Simulation summary

Task: estimate the r²SCAN+rVV10 result for GeCl4 adsorbed on Si0.5Ge0.5(100)-(2×1), with one H on each dimer atom (1.22 nm² cell) (remark: one random arrangement of the alloy).
Answer: change in the cell's dipole moment on adsorption (positive if its positive end points outward) 0.01 e Å, zero-point correction to the adsorption energy 0.01 eV and harmonic entropy of adsorption (250 °C, 1 bar) -149 J/(mol K)

Q: What does r²SCAN+rVV10 give for tris(acetylacetonato)iridium adsorbed on amorphous Si3N4 with 4.3 NH2 and 4.3 NH per nm² (2.33 nm² cell) (remark: one patch of a glass that a learned potential made; the slab has a lower form)?
A: The change in the cell's dipole moment on adsorption (positive if its positive end points outward) is -0.10 e Å, the zero-point correction to the adsorption energy is 0.04 eV and the harmonic entropy of adsorption (250 °C, 1 bar) is -219 J/(mol K).

Q: What does r²SCAN+rVV10 give for tetraisopropoxohafnium adsorbed on clean platinum (111) surface (1.67 nm² cell) (remark: its electronic state is in doubt)?
A: The change in the cell's dipole moment on adsorption (positive if its positive end points outward) is 0.84 e Å, the change in work function on adsorption is -0.91 eV, the zero-point correction to the adsorption energy is -0.04 eV and the harmonic entropy of adsorption (250 °C, 1 bar) is -265 J/(mol K).

Task: estimate the r²SCAN+rVV10 result for H2 adsorbed on hydroxylated monoclinic ZrO2(-111), with 4.5 bridging OH per nm², carrying the product of Ru(chd)(CO)3 → Ru(chd)(CO)2* + CO (1.33 nm² cell).
Answer: change in the cell's dipole moment on adsorption (positive if its positive end points outward) 0.02 e Å, zero-point correction to the adsorption energy 0.07 eV and harmonic entropy of adsorption (250 °C, 1 bar) -80 J/(mol K)

Q: What does r²SCAN+rVV10 give for H2 adsorbed on amorphous Ta2O5 with 4.7 OH per nm², carrying the product of O-H* + MoO2(acac)2 → O-MoO2(acac)* + Hacac (1.27 nm² cell) (remark: one patch of a glass that a learned potential made; the precursor's own reaction is doubtful; the reference surface relaxed to a lower form; the slab has a lower form)?
A: The change in the cell's dipole moment on adsorption (positive if its positive end points outward) is 0.01 e Å, the zero-point correction to the adsorption energy is 0.07 eV and the harmonic entropy of adsorption (250 °C, 1 bar) is -82 J/(mol K).

Q: What does r²SCAN+rVV10 give for H2 adsorbed on AlN(0001), with NH2 on three in four of the top Al atoms and NH3 on the rest, carrying the product of RuCpEt(CO)2 → Ru(C5H5)Et(CO)* + CO (1.00 nm² cell) (remark: the polar slab has an unscreened field; the precursor's own reaction is doubtful)?
A: The change in the cell's dipole moment on adsorption (positive if its positive end points outward) is 0.00 e Å, the zero-point correction to the adsorption energy is 0.04 eV and the harmonic entropy of adsorption (250 °C, 1 bar) is -63 J/(mol K).

Task: estimate the r²SCAN+rVV10 result for aniline adsorbed on θ-TaN(0001) with a complete NH layer occupying the sites of the next N layer (0.89 nm² cell) (remark: a structure isn't fully relaxed).
Answer: change in the cell's dipole moment on adsorption (positive if its positive end points outward) -0.18 e Å, change in work function on adsorption 0.38 eV, zero-point correction to the adsorption energy 0.01 eV and harmonic entropy of adsorption (250 °C, 1 bar) -158 J/(mol K)

Q: What does r²SCAN+rVV10 give for H2 adsorbed on a full inhibitor layer of N,N-dimethylaniline (bound by PhNMe2 → C8H10N* + ½ H2; 2.0 per nm²) on clean tungsten (110) surface (1.48 nm² cell)?
A: The change in the cell's dipole moment on adsorption (positive if its positive end points outward) is 0.01 e Å, the change in work function on adsorption is -0.01 eV, the zero-point correction to the adsorption energy is 0.05 eV and the harmonic entropy of adsorption (250 °C, 1 bar) is -72 J/(mol K).